the gas-phase insertion WH2Cp2 + SiCl2 → WH(SiHCl2)Cp2 was studied in ωB97X-D3(BJ), where its product W-H distance for the bond that was broken equals 3.41 Å, its Mayer bond index for the cleaved W-H bond in the product equals 0.00, its d(W–Si) of the new bond in the product equals 2.47 Å, its W–Si Mayer bond order in the product (new bond) equals 0.95, its d(Si–H) of the new bond in the product equals 1.49 Å and its Si–H Mayer bond order in the product (new bond) equals 0.95.

gaseous WH2Cl (name: chlorodihydridotungsten) was studied in ωB97X-D3(BJ), where its distance from central W to ligand H equals 1.714 Å, its interatomic distance d(W-Cl) equals 2.254 Å, its bond angle ∠(Cl–W–H) equals 117 degrees and its ∠H–W–H equals 111 degrees.

Within ωB97X-D3(BJ), gaseous WHF5⁻ (doublet, anion of: pentafluorohydridotungsten) is found to have an interatomic distance d(W-H) of 1.755 Å, a distance from the W centre to the nearest ligand F atom of 1.861 Å, a longest W–F distance from the central atom to a ligand of 1.974 Å, a smallest F–W–F bond angle of 89 degrees, a largest angle subtended at W by two F atoms of 177 degrees and a minimum F-W-H angle of 86 degrees.

Within ωB97X-D3(BJ), the transition state of the gas-phase protolysis WH2Cp2 + HI → WHCp2I + H2 (singlet PES) is found to have a breaking W–H bond length of 2.40 Å, a Mayer bond order (MBO) of the W–H bond being broken of 0.17, a breaking H–I bond length of 2.60 Å, a Mayer bond order (MBO) of the H–I bond being broken of 0.02, an incipient W–I bond distance of 3.53 Å and a W–I Mayer bond order (forming bond) of 0.48.